Simulation summary

At the hybrid DFT (HSE06) level, the (001) surface of MgScZn3 in Cmcm (6.5 Å film) (remark: doubtful: it includes the strain energy of another functional's geometry) shows a surface energy of 1.3 J/m2.

At the DFT (LDA) level, the neutral point defect V_Ag (site 2 of 3) in Ag5Al in Pmmn (Al-rich limit, 24-atom supercell) (remark: doubtful: it includes the strain energy of another functional's geometry) shows a defect formation energy of 1.1 eV.

At the BLYP level, the (110) surface of In2GaAlS6 in C2/c (8.3 Å film) (remark: doubtful: it includes the strain energy of another functional's geometry) shows a surface energy of 0.3 J/m2.

According to LDA+U, Cs2KNiF6 in Fm-3m has a density of states within about 0.4 eV of the Fermi level of 0.276 states/eV per atom, a spin polarisation near the Fermi level of 99.97 % and a largest spin moment on one atom of 1.142 μB.

According to hybrid DFT (HSE06), CaAuSb (11-20) in P63mc (9.3-Å-thick slab) has a calculated smallest direct gap of 0.530 eV.

According to HISS, Pd6Al5 (001) in Immm (19.3-Å-thick slab) has a work function of 4.8 eV.

At the DFT-PBEsol level, Pt8GaCu7 in C2/m (two dopants in close proximity) shows a density of states within about 0.4 eV of the Fermi level of 0.481 states/eV per atom.

According to DFT-PBEsol, Au4In2Sb in R-3m has a lattice constant a of 3.606 Å, a lattice constant c of 39.63 Å, a density of 12.72 g/cm³, a mean distance to the nearest neighbour of 2.800 Å and a shortest distance between two atoms of 2.770 Å.

According to hybrid DFT (HSE06), the (010) surface of Cs3IrF6 in C2/m (9.6 Å film) has a surface energy of 0.3 J/m2.

At the revTPSS level, Zr2Ir2NiCuAl2 in P-4m2 (remark: doubtful: it includes the strain energy of another functional's geometry) shows an energy of formation of -0.7 eV/atom.

According to hybrid DFT (HSE06), Hf2TiMoSi2 (010) in P21/m (10.5-Å-thick slab) has a work function of 3.8 eV.

According to DFT-PBEsol, PtNi6Zn2 (100) in C2/m (11.3-Å-thick slab) has a net moment of 0.3 μB/atom.

At the EV93 level, the point defect Sb_Sn in a sheet of ordered Sn0.5Ge0.5Se2 (sublattice concentration 1/4) (remark: doubtful) shows a work function of 5.0 eV.

According to BEEF-vdW, Ni substituting for Pd (next to 4 Hf and 8 Pd) in HfPd6Al in P4/mmm (1 in 24) has a density of states within about 0.4 eV of the Fermi level of 0.463 states/eV per atom.

According to DFT (LDA), the point defect Rh_Mg in wurtzite MgTe (sublattice concentration 1/18) (remark: doubtful) has a calculated widest gap near the Fermi level of 1.056 eV. Experiment gives undoped MgTe (β, wurtzite, P63mc) a band gap of 3.49 eV (direct).

At the r2SCAN+SOC level, Y6Bi3TeSe2 in C2/m shows a calculated band gap of 0.0 eV.